Task: estimate the DFT (r2SCAN) result for W2CoPt in I4/mmm (remark: metallic, and in good metals electrons carry most of the heat).
Answer: ratio of bulk to shear moduli (K/G) 2.26, longitudinal elastic wave velocity (v$_l$) 4.99 km s⁻¹, transverse acoustic velocity 2.63 km s⁻¹, average speed of sound 2.94 km s⁻¹, Debye temperature 361 K and minimum lattice thermal conductivity 0.97 W/m·K